Simulation summary

clean C54-TiSi2(001) relative to a-HfO2 with a surface coverage of 6.7 OH nm⁻², initial uptake of tetrakis(dimethylamido)hafnium after the inhibitor butylphosphonic acid (100 Pa; a full layer wherever it stays), under 10 Pa of precursor; transition-state theory on optB88-vdW//r²SCAN+rVV10 (no better than guessing on published processes) (remark: r2SCAN+rVV10 missed its lab check on sticking probabilities; first steps on ideal surfaces, not a film's selectivity; one patch of a glass that a learned potential made; the slab has a lower form; this approach missed its lab check on selectivity; uptake on HfO2 is rough; uptake on TiSi2(001) is rough); log₁₀(r(TiSi2(001))/r(HfO2)), T = 150 °C: 3.5; log₁₀(r(TiSi2(001))/r(HfO2)), T = 250 °C: 3.0